| Crystal | Space group | System | Functional | Remark | Result |
|---|---|---|---|---|---|
| bct silicon | I4/mmm, No. 139 | +1.5% strain along [001], no Poisson relaxation | WC | - | energy relative to the unstrained cell 2.696 meV/atom; uniaxial stress, positive in tension 2.647 GPa |
| Al₃CuNiPt | P3m1, No. 156 | uniaxially strained by +2.4% along [1-100] | HSE06 hybrid DFT | doubtful | energy relative to the unstrained cell 3.605 meV/atom |
| rutile germanium oxide | - | under +1.5% shear between [001] and [110] | r²SCAN+D3(BJ) | - | energy relative to the unstrained cell 1.048 meV/atom; shear stress 2.423 GPa |
| Ag2ZnPbS4 | I-4 | -1% biaxial strain in the (001) plane | r2SCAN meta-GGA | - | energy relative to the unstrained cell 0.702 meV/atom; mean in-plane stress, positive in tension -0.482 GPa |